Calculated properties

Crystal & Symmetry & Case & Theory & Remark & Result \\
\hline
huebnerite manganese tungsten oxide & - & gap: HSE06, wavelength: 193, thickness: 500 & r2SCAN with independent particles and HSE06's gap, where absorption reaches 1 per μm & by direct transitions alone, 0.11 eV above the indirect gap & photon energy at which absorption reaches 1 per μm 3.64 eV \\
orthorhombic WMoO₄ & No. 65 & temperature: 300 & r2SCAN+U & without scattering by spins & lattice thermal conductivity in its best direction at 300 K by the Boltzmann equation in r2SCAN+U 67.11 W/(m K); mean lattice thermal conductivity with one isotope of each element at 300 K by the Boltzmann equation in r2SCAN+U 41.36 W/(m K); lattice thermal conductivity along a at 300 K by the Boltzmann equation in r2SCAN+U 27.67 W/(m K); lattice thermal conductivity along b at 300 K by the Boltzmann equation in r2SCAN+U 25.46 W/(m K); lattice thermal conductivity along c at 300 K by the Boltzmann equation in r2SCAN+U 67.11 W/(m K) \\